r²SCAN+U run on GaCrVO4Cl (space group C2/m) (remark: the magnetic order is undecided) finished: maximum magnetic moment on an individual atom = 2.40 μB, magnetization = 0.00 T, energy gain of the FM state over the most stable alternative spin configuration = -2 meV per magnetic atom